Computed values

* InAl$_{3}$P$_{2}$Sb$_{2}$ (Cmm2): PBEsol calculated energy band gap 0.5 eV